Calculated properties

r²SCAN gives In$_{2}$Ga$_{2}$P$_{3}$As [Amm2] a Debye temperature (elastic) of 341.5 K. PET-MAD-S 1.6 (machine-learned potential) predicts that ordered In$_{0.2}$Ga$_{0.8}$P [Cm] has a Debye temperature (elastic) of 387.6 K.